Simulation summary

crystal; space group; case; method; remark; activation energy of diffusion with equilibrium vacancies (Ta-rich) [eV]; activation energy of diffusion with equilibrium vacancies (C-rich) [eV]
TaC; Fm-3m, no. 225; vacancy-mediated Li diffusion, substitutional on the Ta site, paired with a Ta vacancy, chemical potentials limited by the elemental phases or spontaneous vacancy formation, competing compounds neglected; RPBE on r2SCAN geometries; "the same calculation in r2SCAN missed its lab check; the lowest pair isn't fully relaxed; may not be converged with the cell's size; diffusion in real samples may be far faster"; 7.23; 6.82